Computed values

Q: What does r2SCAN shifted to the HSE06 gap give for BaCa6O(PO4)4 (R-3m)?
A: The onset of direct absorption at 1 per μm is 6.19 eV, the theoretical onset above band gap is 0.13 eV, the onset of direct absorption at 10 per μm is 7.53 eV, the direct absorption at 589 nm is 0.00 per μm and the efficiency of an ideal solar cell 0.5 μm thick by direct absorption is 0.0 %.

Q: What does DFT-r2SCAN give for BiTi4N2S (P-6m2)?
A: The states at the Fermi level is 0.46 per eV per atom.